According to HSE, Ni2AuCu3 (P4/mmm, tetragonal) has a bulk elastic modulus of 155 GPa. At the PET-OMat-S (machine-learned potential) level, Ni3Ge (P63/mmc, hexagonal) shows a lowest optical-branch frequency at the BZ center (negative for an imaginary mode) of 47.02 cm^-1.